First-principles data

With HSE06 (relaxed in HSE06), we obtain for O_i in a-In-Ga-O (In:Ga = 1:2) (site with a peroxide configuration at q = 0, O–Ga and O–In bonds of 1.95 and 2.36 Å on one O and 1.91 and 2.17 Å on the other, respectively, EF at the CBM, referenced to ½O2) (remark: a learned potential made the glass; not checked against measurements, and a related check on crystals missed; one site in one model; includes a lasting rearrangement of the glass) a formation energy (charge -1) of 0.08 eV and a formation energy (charge -2) of -1.43 eV.

With HSE06 (relaxed in HSE06), we obtain for an H2O impurity (one molecule, intact or as two OH) in amorphous 1:3:2 In-Ga-Zn oxide (at a site beside a void where it rests at charge 0 as two hydroxyls, with O bonded to Ga at 1.89 Å, Zn at 2.00 Å, Zn at 2.28 Å, and O bonded to Ga at 1.94 Å, Zn at 1.99 Å, Fermi level at the conduction band minimum, against water vapour) (remark: a learned potential made the glass; not checked against measurements, and a related check on crystals missed; without dispersion; one site in one model) a formation energy (charge 0) of -1.08 eV.

Calculations on O-site F in amorphous In-Zn mixed oxide ([In]:[Zn] = 1:3) (n-type limit (EF at the CBM), ½F2 and ½O2 reservoirs, O site with pre-defect bonds Zn–O 1.93, 1.96, 2.19 Å and In–O 2.17 Å) with r²SCAN (remark: a learned potential made the glass; not checked against measurements; one site in one model; in a larger cell the conduction band may take its electrons) yield a formation energy (charge -1) of 0.76 eV.

With HSE, we obtain for interstitial O in amorphous In-Zn oxide (In:Zn = 5:1) (at a site where it rests at charge 0 as a peroxide ion, with O bonded to In at 2.19 Å, In at 2.26 Å, In at 2.37 Å, and O bonded to In at 2.18 Å, Zn at 2.20 Å, In at 2.23 Å, Fermi level at the conduction band minimum, against ½O2) (remark: a learned potential made the glass; not checked against measurements, and a related check on crystals missed; a single hole may be bound too weakly; one site in one model; a lower form of another sort isn't counted) a formation energy (charge -1) of 0.56 eV.

Calculations on O-site N in amorphous In-Ga mixed oxide ([In]:[Ga] = 1:5) (O site, host d(O–Ga) = 1.91, 2.06, 2.07 Å and d(O–In) = 2.33 Å, EF = E_CBM, μ = ½E(N2) and ½E(O2)) with r²SCAN (remark: a learned potential made the glass; not checked against measurements, and a related check on crystals missed; one site in one model) yield a formation energy (charge +1) of 6.20 eV and a formation energy (charge -1) of 3.33 eV.

With RPBE//rev-vdW-DF2, we obtain for the cyclo[CCHCH(O)CHCH] surface species on ruthenium (10-11) (remark: the same calculation in rev-vdW-DF2 missed its lab check) a formation energy (against H2O(g), CH4(g) and H2(g)) of 6.70 eV.

Calculations on nitrogen substituting for oxygen in amorphous InGaZnO4 (O site originally coordinated by two Ga (1.83, 1.85 Å) and one Zn (1.96 Å), Fermi level at the CBM, referenced to ½N2 and ½O2) with r²SCAN (remark: a learned potential made the glass; not checked against measurements, and a related check on crystals missed; one site in one model) yield a formation energy (charge +1) of 5.77 eV and a formation energy (charge -1) of 4.19 eV.

With optB88-vdW//rev-vdW-DF2, we obtain for Hf(NH3)I3 on Hf/N-terminated HfN(100) (remark: the same calculation in rev-vdW-DF2 missed its lab check; the program warned about an electronic state) a formation energy (against Hf(s), HI(g), NH3(g) and H2(g)) of -8.15 eV.

With optB88-vdW//rev-vdW-DF2, we obtain for Si(ads) on Ir(111) (remark: the same calculation in rev-vdW-DF2 missed its lab check) a formation energy (against SiH4(g) and H2(g)) of -1.48 eV.

Calculations on SiCl2CH3 adsorbed on Si-terminated ZrSi2(021) (axes c < a < b) with r2SCAN+rVV10//rev-vdW-DF2 (remark: the same calculation in rev-vdW-DF2 missed its lab check) yield a formation energy (against CH4(g), SiH4(g), HCl(g) and H2(g)) of -2.77 eV.

Calculations on AlH(acac) adsorbed on Al/Ni-terminated NiAl(110) (acac: acetylacetonate) with r2SCAN+rVV10//rev-vdW-DF2 (remark: the same calculation in rev-vdW-DF2 missed its lab check) yield a formation energy (against Al(s), CH4(g), H2O(g) and H2(g)) of 2.79 eV.

With rev-vdW-DF2, we obtain for cyclo[CCCCH(O)CHCH] adsorbed on Mo(321) (remark: this method missed its lab check) a formation energy (against H2O(g), CH4(g) and H2(g)) of 4.98 eV.

With HISS, we obtain for V_O near the SiO2/Si3N4 interface (d = 5.1 Å from interface 1 into a-SiO2, local coordination 2 × Si, EF = EV (a-Si3N4), μ ref. O2 molecule) (remark: one site in one model; includes a wider rearrangement of the stack; not converged with the cell's size; not checked against measurements) a formation energy (charge +2) of 2.99 eV.

Calculations on O-vacancy defect in a-In-Ga-Zn-O of metal composition In:Ga:Zn = 3:1:2 (atomic) (mean over sites, EF = Ec, versus ½O2) with DD-PBE0 (remark: a learned potential made the glass; not checked against measurements; some of its traps are shallow in r2SCAN, and may ionise in a larger cell) yield a formation energy (charge 0) of 3.31 eV.

With HISS, we obtain for interstitial H atom in the vicinity of the a-Al2O3/a-InGaZnO4 interface (1.7 Å from interface 1 in a-InGaZnO4, bonded to 1 O for q = +1 and to 2 In for q = -1, EF at the VBM of a-InGaZnO4, relative to H2 molecules) (remark: one site in one model; not checked against measurements) a formation energy (charge +1) of -3.85 eV.

With optB88-vdW//rev-vdW-DF2, we obtain for CF3C(O)2CHCO adsorbed on Cu(111) (remark: the same calculation in rev-vdW-DF2 missed its lab check) a formation energy (against H2O(g), CH4(g), HF(g) and H2(g)) of 7.89 eV.

Calculations on O_i in a-In-Ga-O (In:Ga = 2:1) (at a site where it rests at charge 0 as a peroxide ion, with O bonded to Ga at 1.96 Å, Ga at 2.23 Å, and O bonded to Ga at 1.96 Å, In at 2.28 Å, Fermi level at the conduction band minimum, against ½O2) with HSE (remark: a learned potential made the glass; not checked against measurements, and a related check on crystals missed; one site in one model) yield a formation energy (charge 0) of 1.22 eV and a formation energy (charge -2) of -0.25 eV.

Calculations on the CH3C(CH3)OH adsorbate on Co(0001) with rev-vdW-DF2 (remark: this method missed its lab check) yield a formation energy (against CH4(g), H2O(g) and H2(g)) of 2.22 eV.

Calculations on CCHCHCCHO adsorbed on Rh(211) with rev-vdW-DF2 (remark: this method missed its lab check) yield a formation energy (against CH4(g), H2O(g) and H2(g)) of 4.76 eV.

Calculations on substitutional N at the O site in a-InGaZnO with In:Ga:Zn = 1:4:1 (O site originally coordinated by three Ga at 1.81, 1.93 and 1.94 Å, Fermi level at the CBM, relative to ½N2 and ½O2) with HSE (remark: a learned potential made the glass; not checked against measurements, and a related check on crystals missed; one site in one model; includes a lasting rearrangement of the glass) yield a formation energy (charge -1) of 2.95 eV.

With r²SCAN, we obtain for interstitial F in amorphous In-Ga-Zn oxide (In:Ga:Zn = 2:2:1) (at a site where it rests at charge -1 as a fluoride ion, with F bonded to In at 2.13 Å, In at 2.16 Å, Fermi level at the conduction band minimum, against ½F2) (remark: a learned potential made the glass; not checked against measurements; one site in one model) a formation energy (charge -1) of -3.08 eV.

Calculations on oxygen interstitial defect in amorphous In-Ga-Zn oxide of metal composition In:Ga:Zn = 2:3:1 (at a site where it rests at charge 0 as a peroxide ion, with O bonded to In at 2.12 Å, In at 2.19 Å, and O bonded to Ga at 2.00 Å, Ga at 2.03 Å, Fermi level at the conduction band minimum, against ½O2) with HISS (remark: a learned potential made the glass; not checked against measurements, and a related check on crystals missed; one site in one model) yield a formation energy (charge 0) of 1.08 eV and a formation energy (charge -2) of -2.37 eV.

Calculations on O-site N in amorphous In-Ga mixed oxide ([In]:[Ga] = 1:1) (O site, d(O–Ga) = 1.98, 2.04 Å and d(O–In) = 2.16, 2.54 Å in the defect-free cell, EF = E_CBM, chemical potentials from ½N2 and ½O2) with r²SCAN (remark: a learned potential made the glass; not checked against measurements, and a related check on crystals missed; one site in one model) yield a formation energy (charge +1) of 5.11 eV and a formation energy (charge -1) of 3.85 eV.

With RPBE//rev-vdW-DF2, we obtain for SiOC(CH3)(CHC(CH3)(O)) adsorbed on Co/Si-terminated CoSi(100) (remark: the same calculation in rev-vdW-DF2 missed its lab check; some starts fell apart, so it may be short-lived) a formation energy (against CH4(g), H2O(g), SiH4(g) and H2(g)) of 5.85 eV.

Calculations on interstitial O near the interfaces of the Si(001)/SiO2/ZrO2 stack (3.2 Å into the amorphous ZrO2 from interface 3, the second interface of SiO2 with ZrO2, bonded to 3 Zr at charge -2, Fermi level at the VBM of Si, against O2 molecules) with HSE (remark: one site in one model; not converged with the cell's size; not checked against measurements) yield a formation energy (charge -2) of -2.61 eV.

Calculations on interstitial H near the interface of Al2O3 on As-terminated In0.5Ga0.5As(001) (5.0 Å into the amorphous Al2O3 from interface 1, the upper As-terminated (001) face of In0.5Ga0.5As against Al2O3, bonded to 1 O at charge +1, bonded to 2 Al at charge -1, Fermi level at the VBM of In0.5Ga0.5As, against H2 molecules) with HSE (remark: one site in one model; not checked against measurements) yield a formation energy (charge +1) of 0.59 eV.

With RPBE//rev-vdW-DF2, we obtain for SiClCH3 adsorbed on Si-terminated PtSi(011) (axes b < a < c) (remark: the same calculation in rev-vdW-DF2 missed its lab check) a formation energy (against CH4(g), SiH4(g), HCl(g) and H2(g)) of -0.45 eV.

Calculations on SiBr2CH3 adsorbed on Si-terminated tetragonal WSi2(112) with r2SCAN+rVV10//rev-vdW-DF2 (remark: the same calculation in rev-vdW-DF2 missed its lab check; some starts fell apart, so it may be short-lived) yield a formation energy (against CH4(g), SiH4(g), HBr(g) and H2(g)) of -2.80 eV.

With DD-PBE0, we obtain for an interstitial O2 molecule in amorphous In-Ga-Zn oxide (In:Ga:Zn = 5:1:6) (site: beside a void, form at q = 0: triplet O2, metal bonds: none on either O, EC − EF = 0 eV, reference: O2(g)) (remark: a learned potential made the glass; not checked against measurements, and a related check on crystals missed; without dispersion; one site in one model) a formation energy (charge 0) of 1.34 eV and a formation energy (charge -1) of 0.23 eV.

With r2SCAN+rVV10//rev-vdW-DF2, we obtain for a CHNH2 surface species on NiSi(010) with Ni and Si in the outermost layer (axis lengths b < a < c) (remark: the same calculation in rev-vdW-DF2 missed its lab check) a formation energy (against CH4(g), NH3(g) and H2(g)) of 0.36 eV.

With rev-vdW-DF2, we obtain for the adsorbed SiHN(C(CH3)(NCH(CH3)2))(CH(CH3)2) species on CoSi2(111) terminated at its Si layer (remark: this method missed its lab check) a formation energy (against CH4(g), NH3(g), SiH4(g) and H2(g)) of 4.66 eV.

Calculations on CH2CCHCCH2 adsorbed on Al-terminated θ-CuAl2(001) with r2SCAN+rVV10//rev-vdW-DF2 (remark: the same calculation in rev-vdW-DF2 missed its lab check) yield a formation energy (against CH4(g) and H2(g)) of 5.88 eV.